CoCp2 adsorbed on bare Ti(0001), non-dissociative adsorption, θ = 0.84 nm⁻² by rev-vdW-DF2 (remark: the program warned about an electronic state; partly dissociated, with a bond stretched by over 18%) => shortest Co_ads–Ti_surf bond distance 2.36 Å